Calculated properties

r2SCAN predicts that Si replacing In paired with a H interstitial in CuAu-I ordered GaInAs2 (alternating In and Ga (001) planes (real alloy largely random), charge state 0) has an average Bader charge of 3 As atoms 2.5 Å from the defect center of -0.75 e, a Bader effective charge of an individual In atom at a distance of 3.1 Å from the defect center of 0.73 e, an average Bader charge of 2 Ga atoms 3.1 Å from the defect center of 0.69 e, a Bader effective charge of an individual As atom at a distance of 3.6 Å from the defect center of -0.69 e, a 2-atom average QTAIM charge for the lower-valued of 2 kinds of As site 3.7 Å from the defect centre of -0.69 e and a net Bader charge of one arsenic atom located 3.7 Å from the center of the defect, for the higher-valued of 2 kinds of site there of -0.63 e.
r2SCAN gives antisite Ga on the As sublattice paired with Mg replacing Ga in zinc-blende GaAs (space group F-43m, #216) (charge +3, atom: As with 4 Ga at 2.49 to 2.53 Å and 1 Mg at 2.74 Å, 2.7 Å from the defect) a QTAIM atomic charge of As in the ground state of -0.85 e and a change in As Bader charge relative to the perfect crystal of -0.18 e.
r2SCAN gives brittle cleavage along a (001) sheet of As solutes occupying Si lattice sites in MoSi2 (space group I4/mmm, #139) (C11b structure, 2.44 As per nm² or 1 per 4 primitive cells of the plane, neutral cell, cut between atomic planes 1.33 Å apart, with Si outermost on both sides, with As in the crystal before cleaving) a partial charge on arsenic from Bader analysis of -0.51 e, a nearest As–Mo separation of 2.606 Å and a length increase ΔL perpendicular to the sheet of 0.02 Å.